Computed values

| formula | symmetry | system | functional | remark | result |
|---|---|---|---|---|---|
| wurtzite aluminum nitride | P6₃mc | nitrogen vacancy paired with an aluminum vacancy, charge -1, spin 1/2, about Cs symmetry, nucleus: N with 4 Al at 1.85 to 1.91 Å, 1.85 Å from the atom with the most spin, mean of 2 alike, the higher in isotropic coupling's size of 2 such | r2SCAN on HSE06 geometries | - | ¹⁴N nuclear quadrupole coupling constant 0.34 MHz; N↑ − N↓ in the atom's Voronoi cell 0.036 electrons |
| Si2N2O | Cmc21 | vacancy of Si, charge +1, spin 1/2, about C1 symmetry, nucleus: N with 3 Si at 1.72 Å, 2.77 Å from the atom with the most spin | r2SCAN on HSE06 geometries | the state is in doubt | ¹⁴N nuclear quadrupole coupling constant -1.87 MHz; N↑ − N↓ in the atom's Voronoi cell 0.017 electrons |
| wurtzite gallium(III) nitride | P6₃mc | gallium vacancy paired with fluorine replacing nitrogen, charge +1, spin 1, about Cs symmetry, nucleus: N with 3 Ga at 1.87 to 1.88 Å, 3.41 Å from the atom with the most spin | r2SCAN on HSE06 geometries | the ground state is unsure | ¹⁴N nuclear quadrupole coupling constant -0.47 MHz; N↑ − N↓ in the atom's Voronoi cell 0.210 electrons |
| beta-gallium(III) oxide | - | nitrogen replacing oxygen paired with carbon replacing oxygen, charge 0, spin 1/2, on the O site with 3 Ga at a mean 1.87 Å and the O site with 3 Ga at a mean 1.87 Å, about Cs symmetry, nucleus: N with 1 C at 1.43 Å and 3 Ga at 1.97 to 2.06 Å, part of the defect, 1.43 Å from the atom with the most spin | DD-PBE0 on HSE06 geometries | this charge is never the stable one; the sign means little, as η is near 1 | ¹⁴N nuclear quadrupole coupling constant -1.90 MHz |
| β-Si3N4 | P63/m | P on Si's site next to interstitial H, charge +1, spin 1/2, about C1 symmetry, nucleus: N with 3 Si at 1.73 to 1.75 Å, 2.75 Å from the atom with the most spin | r2SCAN on HSE06 geometries | this charge is never the stable one | ¹⁴N nuclear quadrupole coupling constant -2.31 MHz; N↑ − N↓ in the atom's Voronoi cell 0.013 electrons |
| α-quartz SiO2 | P3221 | N on O's site next to Sn on Si's site, charge 0, spin 1/2, about C1 symmetry, nucleus: N with 1 Si at 1.71 Å and 1 Sn at 1.99 Å, part of the defect and with the most spin | r2SCAN on HSE06 geometries | - | ¹⁴N nuclear quadrupole coupling constant 4.90 MHz; N↑ − N↓ in the atom's Voronoi cell 0.903 electrons |
| m-hafnia | - | nitrogen replacing oxygen paired with nitrogen replacing oxygen, charge +1, spin 1/2, on the O site with 3 Hf at a mean 2.08 Å and the O site with 3 Hf at a mean 2.08 Å, about C1 symmetry, nucleus: N with 1 N at 1.36 Å and 2 Hf at 2.10 to 2.19 Å, part of the defect and with the most spin | r2SCAN on HSE06 geometries | - | ¹⁴N nuclear quadrupole coupling constant -4.55 MHz; N↑ − N↓ in the atom's Voronoi cell 0.596 electrons |
| HfSiO4 | I41/amd | N on O's site next to interstitial H, charge +1, spin 1/2, about C1 symmetry, nucleus: N with 1 H at 1.03 Å, 1 Si at 1.75 Å and 2 Hf at 2.23 to 2.69 Å, part of the defect and with the most spin | r2SCAN on HSE06 geometries | this charge is never the stable one | ¹⁴N nuclear quadrupole coupling constant 4.29 MHz; N↑ − N↓ in the atom's Voronoi cell 0.703 electrons |
| 3C-silicon carbide | - | silicon vacancy paired with nitrogen replacing carbon, 3C polytype, charge 0, spin 3/2, about C3v symmetry, nucleus: N with 3 Si at 1.78 Å, part of the defect, 3.45 Å from the atom with the most spin | r2SCAN on HSE06 geometries | a state with opposed spins is lower; not HSE06's ground state | ¹⁴N nuclear quadrupole coupling constant -2.08 MHz; N↑ − N↓ in the atom's Voronoi cell 0.070 electrons |
| BN | F-43m | C on B's site, charge 0, spin 1/2, about C3v symmetry, nucleus: N with 4 B at 1.55 to 1.57 Å, 2.95 Å from the atom with the most spin, mean of 3 alike | r2SCAN on HSE06 geometries | this charge is never the stable one | ¹⁴N nuclear quadrupole coupling constant 0.08 MHz; N↑ − N↓ in the atom's Voronoi cell 0.001 electrons |
| IGZO (InGaZnO₄) | P2/m | tin replacing gallium paired with nitrogen replacing oxygen, Ga and Zn ordered in rows, charge +1, spin 1/2, on the O site with 2 Ga and 2 Zn at a mean 2.03 Å, about C1 symmetry, nucleus: N with 1 Ga at 1.92 Å, 1 Zn at 1.98 Å and 1 Sn at 2.03 Å, part of the defect and with the most spin | r2SCAN on HSE06 geometries | - | ¹⁴N nuclear quadrupole coupling constant 3.81 MHz; N↑ − N↓ in the atom's Voronoi cell 0.792 electrons |
| diamond cubic Si | Fd-3m | N on Si's site next to a vacancy of Si, charge 0, spin 1/2, about Cs symmetry, nucleus: N with 3 Si at 1.83 Å, part of the defect, 4.41 Å from the atom with the most spin | r2SCAN on HSE06 geometries | - | ¹⁴N nuclear quadrupole coupling constant -3.26 MHz; N↑ − N↓ in the atom's Voronoi cell 0.005 electrons |